{"formula": "defect chalcopyrite manganese thiogallate", "xc": "r2SCAN", "compression modulus [GPa]": 45}
{"formula": "CuZn2AlSe4", "sg": "Cm", "xc": "r2SCAN", "compression modulus [GPa]": 66}
{"formula": "Fe7Ni5", "sg": "Cmmm", "xc": "r2SCAN", "compression modulus [GPa]": 187}
{"formula": "Fe2Pt", "sg": "Fd-3m", "xc": "r2SCAN", "compression modulus [GPa]": 205}
{"formula": "HgSH", "sg": "P21/c", "xc": "r2SCAN+D4", "compression modulus [GPa]": 13}
{"formula": "strontium hypophosphite", "sg": "C2/c", "xc": "r2SCAN+rVV10", "compression modulus [GPa]": 23}
{"formula": "rock-salt ZrC", "sg": "Fm-3m", "xc": "r2SCAN", "compression modulus [GPa]": 231, "experiment": "bulk modulus 214.2 GPa (NaCl type (B1), 298 K, porous sample, density 6.118 g/cm3)"}
{"formula": "SrRhGe2", "sg": "Cmcm", "xc": "r2SCAN", "compression modulus [GPa]": 74}
{"formula": "MoCrAl2B2", "sg": "Amm2", "xc": "PBEsol", "compression modulus [GPa]": 209}
{"formula": "CaAsP2", "sg": "P-1", "xc": "r2SCAN", "compression modulus [GPa]": 52}
{"formula": "GeSi2O6", "sg": "C2/c", "xc": "r2SCAN", "compression modulus [GPa]": 25}
{"formula": "CsNa2FeO3", "sg": "Cmcm", "xc": "r2SCAN+U", "compression modulus [GPa]": 55}